First-principles data

Within r2SCAN meta-GGA, Sn2GeSi (No. 115) is found to have a ΔHf of 0.10 eV atom⁻¹.